Crystal & System & Method & Remark & X-ray absorption onset E_onset at the O K edge (0.25 Mb criterion) [eV] & O K-edge absorption centroid position in the 528–548 eV window [eV] & E_peak (O K-edge XAS, peak 1 of 5) [eV] & Position of the 2nd of 5 oxygen K-edge absorption peaks [eV] & O K-edge absorption peak energy (3rd of 5 peaks) [eV] & Energy of the 4th of 5 peaks in the oxygen K-edge X-ray absorption spectrum [eV] \\
\hline
amorphous-phase InGaZnO4 & O atom (neighbours Ga at 1.85 Å (which has 4 O), Zn at 1.87 Å (3 O), In at 2.27 Å (6 O), In at 2.39 Å (6 O); 3.02 Å from the defect) at an O vacancy (charge 0; the missing O was bonded to 2 Ga and 1 Zn; nearest metals Ga at 1.6 Å, Ga at 1.6 Å, Zn at 2.0 Å, Zn at 3.8 Å and In at 3.8 Å), broadening width 1 eV, energies corrected to reproduce the experimental peak in ZnO & r2SCAN with a full core hole & such values missed their lab check; a learned potential made the glass & 531.98 & 538.67 & 535.9 & 538.1 & 540.2 & 544.7 \\